DFT results

1. Cd₃MnS₃Se (Amm2, orthorhombic): HSE (remark: doubtful: it includes the strain energy of another functional's geometry) ΔE_f -0.83 eV atom⁻¹